DFT results

At the rev-vdW-DF2//r2SCAN+rVV10 level, the reaction HfH3* + F* + SiH4(g) → HfH4* + SiH3F(g) at a top Hf atom (originally bonded to 6 F; already out on the surface, 6.3 Å from its lattice site) on fluorine-terminated m-HfO2(-111) with a F surface density of 18.3 nm⁻² (in a rebuilt form of the surface, 1.31 nm² cell) (remark: not checked against measurements; includes a rearrangement of the surface; the last uptake includes an O atom's return to its site; the surface has many rebuilt forms, and lower ones may exist; the surface is metastable, as it has a lower form) shows a reaction energy of the ligand's uptake of 0.80 eV.